orthorhombic K₂NaGaAs₂ [Ibam], -2% biaxial strain in the (001) plane; DFT-PBEsol (remark: doubtful); static dielectric constant 13.4
Zr3SnO8 [Immm]; DFT-PBEsol; static dielectric constant 31.1
trigonal AlBNP [P3m1], -3% biaxial strain in the (0001) plane; DFT-PBEsol (remark: doubtful); static dielectric constant 10.1
MgZnAl4O8 [F-43m]; DFT-PBEsol; static dielectric constant 8.5
tetragonal HfTiO₄ [I4̄m2], +1.5% shear strain between [110] and [001]; DFT-PBE (remark: doubtful: the cells may differ in a second way, such as a distortion that only some of them made, so their differences needn't come from the stated change); static dielectric constant 48.2; vs measured: unstrained HfTiO4 (phase not stated): static permittivity 34.6 (ceramic, furnace-cooled (low) form)
MgCdZn2O4 [Amm2], -0.75% uniaxial strain along [010]; DFT-PBE (remark: doubtful); static dielectric constant 9.7
h-MgO, started as P63/mmc; DFT (LDA); static dielectric constant 6.7; vs measured: MgO (Fm-3m): static permittivity 9.7 (298 K)
orthorhombic CaF₂ [Pnnm]; DFT-PBEsol; static dielectric constant 6.7; vs measured: CaF2 (Fm-3m): static permittivity 6.47
MgZnO2 [R-3m]; DFT-PBEsol; static dielectric constant 16.2
ZnTe [F-43m], +0.75% biaxial strain in the (001) plane; DFT-PBE (remark: doubtful); static dielectric constant 12.3; vs measured: unstrained ZnTe (cubic, F-43m): static permittivity 10.4 (300 K)
tetragonal GaAl₂SbAs₂ [I4̄m2]; DFT-PBE (remark: doubtful); static dielectric constant 14.8
orthorhombic ScInGaN₃ [Imm2], +1.2% biaxial strain in the (001) plane; DFT-PBEsol; static dielectric constant 12.6